Calculated properties

bare W(110) versus amorphous Si3N4 with 4.3 NH2 and 4.3 NH per nm², initial uptake of bis(cyclopentadienyl)dihydridomolybdenum after the inhibitor acetylacetone (enol) (100 Pa; a layer with a one-molecule gap in each cell wherever it stays), precursor at 10 Pa by transition-state theory on rev-vdW-DF2//r2SCAN+rVV10 (no better than guessing on published processes) (remark: this method missed its lab check on sticking probabilities; first steps on ideal surfaces, not a film's selectivity; one patch of a glass that a learned potential made; the slab has a lower form; this approach missed its lab check on selectivity; uptake on W(110) may be too high) -> orders of magnitude by which uptake on W(110) is faster than on Si3N4 at 150 °C 21.3, orders of magnitude by which uptake on W(110) is faster than on Si3N4 at 250 °C 18.3, orders of magnitude by which uptake on W(110) is faster than on Si3N4 at 350 °C 16.2